Computed values

Calculations on CoRhNiAl3 [P4mm] with BLYP (remark: doubtful: it includes the strain energy of another functional's geometry) yield a ΔHf of -0.7 eV/atom.
Calculations on Ga4Al2Sb2PN3 [Pm] (+0.8% uniaxial strain parallel to [001]) with DFT-PBEsol (remark: doubtful) yield an E(ε) − E(0) of 0.408 meV/atom.
Calculations on Hg2SSe [R3m] with PW91 yield a G_VRH of 12.95 GPa, an E_VRH of 35.89 GPa, a single-crystal elastic constant C33 of 81.47 GPa, a single-crystal elastic constant C44 of 11.93 GPa, a speed of sound (shear waves, polycrystal) of 1.326 km/s and an elastic-constant Debye temperature TD of 145.4 K.
Calculations on SiC3O8 [C2] with DFT-PBEsol yield a calculated Eg^dir of 6.709 eV.
Calculations on ZrRuN2 [R-3m] with DFT-PBEsol yield a mass density of 8.834 g/cm³, a mean nearest-neighbour distance of 2.174 Å, a cell length a of 3.288 Å, a c-axis length of 13.27 Å and an average Ru-site bond length (6 nearest neighbors) of 2.149 Å.
With DFT-PBE, we obtain for Dy6Fe7Ga8Al8 [I4/mmm] a volume per atom of 17 Å³/atom.
With PBE0@PBE, we obtain for MgCdZn2S4 [P3m1] (+1.5% uniaxial strain parallel to [0001]) a calculated Eg^dir of 3.413 eV.
Calculations on PbCuPF [P4/mmm] with DFT-PBEsol yield a single-crystal elastic constant C13 of 31.78 GPa, a single-crystal elastic constant C33 of 310.8 GPa, a single-crystal elastic constant C44 of 17.19 GPa, a VRH Poisson's ratio of 0.299, a polycrystalline longitudinal elastic wave velocity vl of 3.899 km/s and a speed of sound (shear waves, polycrystal) of 2.086 km/s.